Computed values

crystal, case, functional, remark, "log10 of the net rate per site in s⁻¹, ignoring competing reactions (150 °C)", "log10 of the net rate per site in s⁻¹, ignoring competing reactions (250 °C)", "log10 of the net rate per site in s⁻¹, ignoring competing reactions (350 °C)"
clean TiN(100) surface, "reaction [C4H7O]* + HfCl4 → Cl* + [C4H7O]HfCl3* at a full inhibitor layer of butanal (bound by butanal → C4H7O* + ½ H2; 5.6 per nm²), less one molecule per cell,, 1.78 nm² periodic slab, gas held at 10 Pa", transition-state theory on r²SCAN+rVV10, "not checked against measurements; from a constrained structure, not a true saddle; in the adsorbed product the ligand only bridges to the surface; the rate leaves out the wait in a deeper state, so may be far too fast; the top may be a constrained point on the way into the layer; with estimated vibrations", 1.7, 1.2, 1.0